Simulation summary

## HfTi4S4Se6 in P3m1, -3.6% uniaxial strain along [1-100]
HISS+SOC results
calculated band gap: 0.00 eV

## ordered AlP0.8Sb0.2 in I-4, -4.5% biaxial strain in the (001) plane, other dimensions held
B1WC results
calculated band gap: 1.80 eV

## Er3InO in Pm-3m
mBEEF results
calculated band gap: 0.00 eV

## ScTiSnN in P-6m2
HISS results
calculated band gap: 0.00 eV

## MgPbHg2S4 in Cm, on the lattice of MgCdHg2S4
HSE06 hybrid DFT results
calculated band gap: 0.91 eV

## K2NaSbO4 in I-4
MGGAC results
calculated band gap: 3.60 eV

## Sn4SSe2Te in P2/m
AM05 results
calculated band gap: 0.00 eV

## LiZrIrGe in F-43m
HSE06 hybrid DFT results
calculated band gap: 2.32 eV

## TaW2NbP4 in P-6m2
HSE06 hybrid DFT results
calculated band gap: 0.00 eV

## HgGa4P4Se in R3m
DD-r2SCANH+SOC results
calculated band gap: 1.63 eV

## KRhS2 in P-3m1
revM06 results
calculated band gap: 3.96 eV

## HfAg5 in P4/mmm
DFT (PBEsol) results
calculated band gap: 0.00 eV